Computed values

## pristine anatase TiO2(101), etch step CF3I(g) → CF3 (on 1 O and 1 Ti) + I (on 1 Ti) (CF3I breaking its C-I bond), simulation box with 1.16 nm² in-plane area
r2SCAN+rVV10 results
E_HOMO − E_vac of the slab before reaction: -7.85 eV
lowest unoccupied level of the slab relative to the vacuum level before reaction: -4.97 eV
change in outward dipole moment per cell from the initial surface to the transition state: -0.02 e Å

## NH2/NH-terminated β-Si3N4(0001) (6.0 and 6.0 nm⁻², respectively), reaction N-Ta(NMe2)4* + N2H4 → N-Ta(NMe2)3(NHNH2)* + HNMe2 (co-reactant's ligand exchange; following N-H* + Ta(NMe2)5 → N-Ta(NMe2)4* + HNMe2; the grafted Ta is bonded to one NH of the surface), simulation box cross-sectional area: 1.50 nm2
r2SCAN+rVV10 results
ε_HOMO of the product slab relative to the vacuum level after removal of any volatile product: -4.01 eV
lowest unoccupied orbital energy of the slab on the vacuum scale after the step, once any gaseous product has left: -0.96 eV
post-step minus pre-step surface dipole moment per cell (outward positive, any released gas excluded): 0.37 e Å